When the gas-phase dissociation Pt(OH)(Me-amd) → Pt(Me-amd) + OH (Me-amd: N,N'-dimethylacetamidinato) is calculated with B2GP-PLYP-D3(BJ)//ωB97X-D3(BJ) (remark: not checked against measurements), the bond dissociation energy at 0 K is 4.27 eV.

We ran HSE06 ΔSCF on a C atom (bonded to 2 H at 1.09 to 1.10 Å and 2 C at 1.61 Å; bonded to the added H; 0.5 Å into the 4H-SiC from the interface at the Si face (0001) of 4H-SiC) at a regular C-C bond with added 2 H (charge 0; 0.6 Å into the 4H-SiC from the interface at the Si face (0001) of 4H-SiC) in a stack of SiO2/4H-SiC (polar faces, model 4) (remark: atoms' shifts narrowly missed their lab check; one small model of the interface; the named bond stays whole, and another breaks) and found that its core-level C 1s binding-energy shift (relative to the mean line inside the 4H-SiC without the defect) is 2.29 eV.

When aluminum at the coincidence-lattice interface between the (111) face of Ir and the (001) face of TiN (1 solute per 1.02 nm², 16:11 surface unit cell match, twist angle 4.3°, TiN strain 3.6% and 0.3%) is calculated with PBEsol (remark: the same calculation in r2SCAN missed its lab check; an idealized interface, with no sites tried inside the TiN), the Rice-Wang change in the work of separation per solute atom (negative if embrittling) (solute on the Ir fracture surface) is -0.33 eV.

We ran HSE06 ΔSCF on r²SCAN+rVV10 geometries on a C atom (in C5HF6O2; bonded to O and 2 C; one of 2 alike) of reacted hexafluoroacetylacetone (enol) (split into C5HF6O2 (on Cu) and H (on O)) on pristine Cu2O(111) (θ = 0.81 nm⁻²) (remark: not checked against measurements; another termination may be more stable; the surface is metastable, as it has a lower form; includes a rearrangement of the slab; other products may be lower; less sure, as electrons probably drifted into a level that the hole pulls down) and found that its core-level C 1s binding-energy shift (relative to C bonded to O and 2 C in gaseous Hhfac, a mean over 2 such atoms) is -2.53 eV.

We ran r²SCAN+rVV10//rev-vdW-DF2 on CCHCHCC adsorbed on Ir(211) with an O precoverage of 3.7 nm⁻² (slab cell with a surface area of 1.09 nm²) (remark: the same calculation in rev-vdW-DF2 missed its lab check on clean surfaces) and found that its formation energy (against CH4(g) and H2(g)) is 6.75 eV and its change in adsorption energy from the clean surface (positive if weaker) is 1.28 eV.

We ran r2SCAN on platinum diffusion by exchange with a vacancy in RhAl (#221) (Rh-site species + V_Rh pair, chemical-potential range cut off by elemental precipitation or spontaneous vacancies, stability against other compounds not imposed) (remark: this method missed its lab check; an upper bound; diffusion in real samples may be far faster) and found that its activation energy of diffusion with equilibrium vacancies (Rh-rich) is 5.18 eV and its activation energy of diffusion with equilibrium vacancies (Al-rich) is 3.40 eV.

When CoCp2 adsorbed on fluorinated bixbyite Y2O3(111), with 3.1 bridging F per nm² (intact molecule, surface coverage 0.52 nm^-2) is calculated with RPBE-D3//r²SCAN+rVV10 (remark: not checked against measurements), the adsorption energy (negative if bound) is -1.13 eV.

We ran r2SCAN on an In atom (bonded to 5 O; to 6 O without the defect; 2.06 Å from the defect) at an O vacancy (charge +2; the missing O was bonded to 1 In and 2 Ga; nearest metals Ga at 1.8 Å, In at 2.1 Å, Ga at 2.6 Å, Ga at 3.2 Å and In at 3.3 Å) in indium gallium oxide (amorphous, 1 In per 2 Ga) (remark: not checked against measurements; a learned potential made the glass; includes a lasting rearrangement of the glass; without the cell's charged background, about 0.2 eV higher per unit of positive charge; with the core hole its sign may differ) and found that its initial-state In 1s binding-energy shift (relative to its element's mean in the defect-free film) is 0.61 eV and its initial-state In 1s binding-energy shift (relative to the same atom without the defect) is 0.42 eV.

We ran ωB97M-V/SMD//B3LYP-D4 on the cleavage of the Ge–O bond by HF in water for the GeH(SiH3)2-OH cluster model of SiGe (with 3 extra explicit water molecules and 1 M etchant, via an associative route) (remark: this method missed its lab check) and found that its Gibbs energy barrier at 25 °C (largest rise from the reactants or any minimum reached first) is 61.8 kJ/mol, its log10 of the Eyring rate per bond in s⁻¹ (25 °C, 1 mol/L of etchant) is 2.0 and its log10 of the second-order Eyring rate constant per bond in L mol⁻¹ s⁻¹ (25 °C, dilute limit) is 2.0.

We ran HSE06 on the lithium–aluminum complex (Li_Zn–Al_Ga) in InGaZnO4 (#10) (ordered cation arrangement, net magnetization 1 μB (q = 0), 0 μB (q = -1)) (remark: the pair isn't bound at some charges; the carrier changes its orbital on the way; from an extrapolated curve; such barriers missed their lab check, and real ones can be far lower) and found that its Marcus capture barrier (electron capture at charge 0) is 0.49 eV, its classical capture barrier from the configuration-coordinate curves (hole capture at charge -1) is 0.05 eV and its Marcus capture barrier (hole capture at charge -1) is 0.07 eV.

We ran PBEsol on the band of the Si-Cl stretch of Cl bonded to Si (2 modes per cell) at the reacting site after the step SiH2Cl2(g) → SiH2Cl* + Cl* (at two bonded surface atoms (bare Si and bare Ge)) on otherwise H-saturated Si(110) surface (1.3 nm² per periodic cell) (remark: not checked against measurements; the product may have lower forms) and found that its infrared intensity (per cell, field normal to the surface) is 28 km/mol.

We ran LDA on polar orthorhombic (Pca21) HfO2 with La on 6.25% of the cation sites and compensating vacancies on 1.56% of the O sites ((111) film, +3% biaxial strain, Hf30La2O63 SQS cell, homogeneous polarization switching via Pbcm with O crossing the cation planes) (remark: the same calculation in r2SCAN+rVV10 missed its lab check; real films switch at far lower fields) and found that its intrinsic coercive field from the path's steepest slope (forward) is 21.4 MV/cm and its intrinsic coercive field from the path's steepest slope (backward) is 20.0 MV/cm.

We ran r²SCAN on r²SCAN+rVV10 geometries on a free-standing (001) slab of polar orthorhombic (Pca21) HfO2 with 6 cation layers (polarization along c, 1×2 cell, OH⁻-capped positive face and H⁺-capped negative face with 2 of each per cell, 1 Nb replacing Hf and 1 N replacing O per 52 Å² cell, dopants in the outermost cation layer of the H⁺-capped face) (remark: the same calculation in r2SCAN+rVV10 missed its lab check) and found that its segregation energy from the film's middle (negative if favorable) is -1.393 eV per Nb.

We ran r²SCAN-D4/SMD//B3LYP-D4 on the aqueous hydrolysis of the silicon model compound Si(SiH3)(OH)2-SiH3 at the Si-Si bond (1 additional explicit water molecule(s), neat water, associative pathway) (remark: this method missed its lab check) and found that its Gibbs energy of the reactant complex relative to the separated reactants (25 °C) is 7.4 kJ/mol, its Gibbs energy of the first transition state relative to the separated reactants (Si-O forms and 2 H transfers, 25 °C) is 99.2 kJ/mol, its Gibbs energy of the intermediate relative to the separated reactants (adduct, 25 °C) is 95.5 kJ/mol, its Gibbs energy of the second transition state relative to the separated reactants (Si-Si breaks and H transfer, 25 °C) is 106.7 kJ/mol and its Gibbs energy of the product complex relative to the separated reactants (25 °C) is -93.7 kJ/mol.

We ran harmonic transition-state theory on rev-vdW-DF2 on NH3_ads + F_ads → NH2_ads + HF_ads on mixed Al/Cu-terminated η2-CuAl(001) (b < c < a) (remark: this method missed its lab check on barriers; a lower minimum lies just before the saddle) and found that its log10 of the forward rate constant in s⁻¹ (200 °C, per site at unit coverages) is -5.7, its log10 of the forward rate constant in s⁻¹ (300 °C, per site at unit coverages) is -2.6 and its log10 of the forward rate constant in s⁻¹ (400 °C, per site at unit coverages) is -0.4.

When a bilayer of MoSSe (S-Mo-Se from the bottom) on MoSSe (Se-Mo-S from the bottom) sliding from AbA BcB to AbA CaC stacking (under a vertical pressure of 4 GPa, sites lettered from the bottom, anions in capitals) is calculated with r²SCAN+rVV10 (remark: not checked against measurements), the lattice constant (fixed at the lone layer's) is 3.236 Å, the magnitude of the electrostatic potential step across a lone MoSSe layer on this lattice is 0.741 V, the change in the electrostatic potential step (vacuum above minus below) is 237.2 mV, the switchable 2D polarization (half the magnitude of the change in the vertical dipole per area) is 1.050 pC/m, the sliding barrier is 38.12 meV per unit cell and the sliding barrier per area is 4.204 meV/Å².